Simulation summary

At the MACE-MPA-0 (machine-learned potential) level, Sr2ZrNbO6 (P4/m) shows a volume of 14.0 Å³ per atom. At the PBE level, RhCo (P-6m2) (+2.4% biaxial strain in the (10-10) plane, other dimensions held) shows a magnetization M of 1.28 μB per atom.